DFT results

At the DD-PBE0 on HSE06 geometries level, Zn substituting for Al adjacent to H in an interstitial position in AlN (charge +1, spin 1/2, about Cs symmetry, nucleus: N with 3 Al at 1.90 to 1.94 Å and 1 Zn at 2.04 Å, with the most spin) shows an isotropic ¹⁴N hyperfine coupling a of 12.4 MHz, an axial ¹⁴N hyperfine coupling b (A∥ = a + 2b) of 23.7 MHz, a quadrupole coupling eQVzz/h of ¹⁴N of 4.75 MHz and a net spin on the atom (in its Voronoi cell) of 0.491 electrons. According to HSE06, Ca substituting for Ga adjacent to Ca substituting for Ga in GaN (charge -1, spin 1/2, about Cs symmetry, nucleus: N with 2 Ga at 1.91 Å and 2 Ca at 2.24 to 2.29 Å, with the most spin) has an isotropic ¹⁴N hyperfine coupling a of 22.4 MHz, an axial ¹⁴N hyperfine coupling b (A∥ = a + 2b) of 37.4 MHz, a quadrupole coupling eQVzz/h of ¹⁴N of 5.27 MHz, a field-gradient asymmetry η of 0.64, a net spin on the atom (in its Voronoi cell) of 0.821 electrons and a net s spin on the atom (in its PAW sphere) of 0.018 electrons.